Computed values

| Compound | Symmetry | Functional | Remark | Magnetic moment [Bohr magnetons per atom] |
|---|---|---|---|---|
| Pb3V2O9 | P2_1/m | r²SCAN+U | - | 0.00 |
| BiSc3O6 | Ia-3 | HSE | - | 0.00 |
| RuTa4N3 | P-6m2 | r²SCAN | the magnetic order is undecided | 0.00 |
| Ba4OSe3 | Pmmn | HSE | - | 0.00 |